Q: What does rev-vdW-DF2 give for the reaction MoO2Br2* → MoO2Br* + Br* on Mo(321) precovered with 5.4 Al per nm² (1.11 nm² cell) (remark: this method missed its lab check on clean surfaces' barriers; the clean surface's value is doubtful)?
A: The transition-state destabilisation relative to the clean surface, both energies referenced to the gas (positive = less stable) is 1.30 eV.

Task: estimate the HSE06 hybrid DFT result for the Y(La)-Y(La) complex in hexagonal La2O3 [P-3m1] (charge +1, spin 1/2, about Cs symmetry, nucleus: La with 7 O at 2.31 to 3.07 Å, 3.07 Å from the atom with the most spin, mean of 2 alike).
Answer: spin density integrated over the atom's Voronoi cell 0.001 electrons, PAW-sphere p spin population of the atom 0.001 electrons and d-orbital spin population in the atom's PAW sphere -0.001 electrons